At the vdW-DF-cx level, PtAlSi (space group F-43m, No. 216) shows a ΔEf of -0.67 eV/atom. According to HSE06+D3(BJ), ScBi3Se4Cl4 (space group Cm, No. 8) has a ΔEf of -1.08 eV/atom. According to SOGGA, SrZnCdF6 (space group P312, No. 149) has a ΔEf of -2.73 eV/atom. At the r²SCAN level, NaKTe (space group F-43m, No. 216) shows a ΔEf of -1.13 eV/atom. According to r2SCAN+rVV10+SOC, LaPdPb2Si (space group I4mm) has a ΔEf of -0.49 eV/atom. At the vdW-DF2 level, Hf3PtS3Se5 (space group P3m1, No. 156) shows a ΔEf of -1.21 eV/atom. According to HSE06, Ni2CuIn (space group P4/mmm, No. 123) has a ΔEf of -0.08 eV/atom. At the PET-OMAD-S (machine-learned potential) level, MgPtAgIn (space group F-43m, No. 216) shows a ΔEf of -0.44 eV/atom. According to r²SCAN, RbBeBr2Cl (space group Cmc21, No. 36) has a ΔEf of -1.75 eV/atom. According to optB86b-vdW, ordered CdSe0.2Te0.8 (space group R-3m, No. 166) (remark: doubtful: it includes the strain energy of another functional's geometry) has a ΔEf of -0.31 eV/atom. According to r2SCAN+rVV10, MgLu2IrO6 (space group R-3, No. 148) has a ΔEf of -2.72 eV/atom. At the MACE-MPA-0 (machine-learned potential) level, Mn2CoNi9 (space group P-3m1) shows a ΔEf of -0.08 eV/atom. According to PET-MAD-S 1.6 (machine-learned potential), MgHg2Zn2Se5 (space group I-4m2) has a ΔEf of -0.73 eV/atom. According to r2SCAN+D3(BJ), LaH2I (space group R-3m, No. 166) has a ΔEf of -1.22 eV/atom. At the OFR2 level, AuZn2Ge (space group P63/mmc, No. 194) shows a ΔEf of 0.14 eV/atom. At the MS1 level, ScHfIr2 (space group P4/mmm, No. 123) shows a ΔEf of -0.97 eV/atom.